Compound, Theory, Result
"phosphorus migrating across the O–Si(IV)–O unit around site 1 in SiO2 glass (model A, 119° and 138° Si–O–Si bridges)", PET-MAD (a learned potential), ΔE of the hop 0.108 eV; migration energy barrier 1.61 eV
Σ3 (110) twist boundary in copper with one atom removed from each of the large-volume and small-volume sites, PET-MAD (a learned potential), E_seg per defect -0.685 eV; grain boundary expansion 0.433 Å